formula	space group	functional	result
AlWFe2	P4/mmm	r²SCAN	Fe 3d partial density of states at the Fermi level per eV per Fe atom 0.53; W 5d partial density of states at the Fermi level per eV per W atom 0.46; Al 3p partial density of states at the Fermi level per eV per Al atom 0.15
Sc5Se4S	Immm	r²SCAN	elastic stiffness C11 151 GPa; elastic stiffness C12 28.9 GPa; elastic stiffness C13 91.1 GPa; elastic stiffness C22 211 GPa; elastic stiffness C23 33.6 GPa; elastic stiffness C33 148 GPa
Sr3Ga3Ge2TaO14	P321	HSE06	computed band gap 5.4 eV
AuSnAs2	C2/m	r²SCAN	As 4s orbital occupancy per atom 1.7; mean energy of the filled arsenic 4s states measured from the Fermi level -11.29 eV; As 4p orbital occupancy per atom 3.3; mean energy of the filled arsenic 4p states measured from the Fermi level -3.99 eV
Bi2MgEuBa	Cmc21	r2SCAN+U	mean Eu spin magnetic moment including the spin polarization it induces 6.96 μ_B
Zn2GeS4	I-42m	r²SCAN	in-plane (ab) hole effective mass 1.2 m0; c-axis hole mass mh,c 1.0 m0
PtRh4Ca2B4	Fmmm	r²SCAN	Drude plasma frequency 2.48 eV; root-mean-square Fermi velocity 5.80 ×10⁵ m/s; resistivity–mean free path product (ρλ) 48.5 ×10⁻¹⁶ Ω m²; lowest free-carrier plasma energy 2.04 eV; plasma frequency along the direction where it is highest 2.71 eV; ρ × λ (best axis) 39.1 ×10⁻¹⁶ Ω m²
CaLiRb2Br5	Cmc21	r2SCAN+rVV10	first-neighbor distance r(Li–Br) 2.43 Å; first-neighbor distance r(Ca–Br) 2.82 Å; first-neighbor distance r(Rb–Br) 3.31 Å
In4Bi3S10	P-1	r²SCAN	elastic stiffness C11 105 GPa; elastic stiffness C12 24.7 GPa; elastic stiffness C13 30.3 GPa; elastic stiffness C22 84.5 GPa; elastic stiffness C23 30.0 GPa; elastic stiffness C33 68.4 GPa
CrMo3	Fm-3m	r²SCAN	average atomic basin volume of molybdenum from Bader analysis 15.8 Å³; average atomic basin volume of chromium from Bader analysis 11.6 Å³
D019 titanium trialuminide	-	r²SCAN	Ti 3d partial density of states at the Fermi level per eV per Ti atom 1.27; Al 3p partial density of states at the Fermi level per eV per Al atom 0.19
Al2InAgSc4	R-3m	r²SCAN	D(EF) 0.74 per eV per atom
zircon-type PaSiO4	-	r²SCAN	avg. Bader charge (Pa) 2.80 e; avg. Bader charge (Si) 3.31 e; avg. Bader charge (O) -1.53 e
RuCa2H6	Fm-3m	r2SCAN+SOC	valence-band split-off energy 0.15 eV; valence-band spin-splitting energy 0.00 meV; VB spin-splitting coefficient α 0.00 eV Å; spin splitting of the conduction band 0.00 meV; conduction-band spin-splitting coefficient α 0.00 eV Å
InSr2GeS5	Cmc21	r²SCAN	D(EF) 0.060 per eV per atom
La2Pt4CuZn3	P-4m2	r²SCAN	bare Drude plasma energy 4.02 eV; lowest bare plasma energy over all polarisations 3.51 eV; lowest-energy plasmon 10.91 eV; −ε1/ε2 at 633 nm 0.34; solar absorptance of an opaque sample 39 %; fraction of daylight transmitted by a 10-nm-thick film 31 %